Computed values

r2SCAN predicts that zirconium cobalt hydride (ZrCoH3) (space group Cmcm) (no spin) has a near-Fermi-level density of states (DOS, window half-width ≈ 0.2 eV) of 0.490 states/eV per atom and a total energy with respect to the ferromagnetically initialised solution of 154.7 meV per Co atom.